Calculated properties

(10-12) Hf5Ge3 surface in P63/mcm, no. 193
functional: r²SCAN
E_vac − EF: 3.96 eV

(211) Heusler Cu2HfAl surface
functional: r²SCAN
E_vac − EF: 3.95 eV